DFT results

At the HSE06 with spin-orbit coupling level, BiZnCaSrAs (space group Cmc2_1, #36) shows a share of the conduction edge's spins on one axis in HSE06 of 100 %, a spin splitting at the conduction edge in HSE06 of 105 meV, a band gap with spin-orbit coupling in HSE06 of 0.19 eV, a share of the valence edge's spins on one axis in HSE06 of 99 %, a spin splitting at the valence edge in HSE06 of 76 meV and a Rashba coefficient of the conduction edge in HSE06 of 2.31 eV Å.
At the r2SCAN, from the optical spectrum level, ZnNi2Ge (space group Fm-3m, #225) shows a plasma energy of the free electrons of 6.96 eV.
At the r2SCAN, at 300 K with vibrations level, AlTi2B2 (space group P-6m2, #187) shows a volume at 300 K with vibrations by r2SCAN of 12.13 Å³ per atom.
At the r2SCAN level, Ru3UB (space group Pm-3m, #221) shows a formation energy of -0.43 eV per atom.
At the r2SCAN+rVV10 level, NH4CuMoS4 (space group I-4) shows a net magnetic moment of 0.00 μB per atom.
At the r2SCAN+rVV10 level, Cs4TeS5 (space group Cm, #8) shows a volume of 34.6 Å³ per atom.
According to r2SCAN, WNb3S8 (space group R3m, #160) has a root-mean-square Fermi velocity of 2.78 10⁵ m/s and a mean plasma frequency within the layers in r2SCAN of 3.15 eV.
At the r2SCAN+rVV10 level, Na5SnSb4 (space group Cmmm) shows a net magnetic moment of 0.00 μB per atom.
At the r2SCAN+rVV10 level, Th2PdTe6 (space group C2/m, #12) shows a density of 7.62 g/cm³, an energy above competing phases of 116 meV/atom, a cohesive energy of 4.53 eV/atom and a states at Fermi level of 0.41 per eV per atom.
According to r2SCAN, Al2MgSr (space group Cmcm, #63) has a volume of 26.6 Å³ per atom.
According to r2SCAN+rVV10, Hf3N2S (space group P63/mmc) has a volume of 13.2 Å³ per atom.
At the HSE06+D3 level, YSeI (space group Pmmn, #59) shows a formation energy of -1.93 eV per atom.